Calculations on a surface Zr atom (bonded to 7 O, and to F of the adsorbate; 1.4 Å below the adsorbate-free surface's top heavy atom) beside reacted hexafluorobutadiene (split into C4F4 (on O and Zr) and 2 × F (on Zr)) on clean m-ZrO₂(1̄11) (coverage 0.75 per nm²) with r2SCAN ΔSCF on r2SCAN+rVV10 geometries (remark: its lab check passed, but had no case like this; other products may be lower; less sure for a transition metal in a compound) yield a Zr 3d5/2 relative binding energy (substrate line set to zero) of -0.14 eV, an initial-state term of ΔE_B(Zr 3d5/2) relative to the substrate line of -0.23 eV and a final-state term of ΔE_B(Zr 3d5/2) relative to the substrate peak of 0.09 eV.